Calculations on rhombohedral AlGa₂InSb₄ in R3m with SCAN (remark: doubtful: it includes the strain energy of another functional's geometry) yield an enthalpy of formation of -0.15 eV atom⁻¹.

Calculations on anti-Ruddlesden-Popper Sr₄P₂O in I4/mmm with PBE+D3(BJ) (remark: doubtful: it includes the strain energy of another functional's geometry) yield an enthalpy of formation of -1.74 eV atom⁻¹.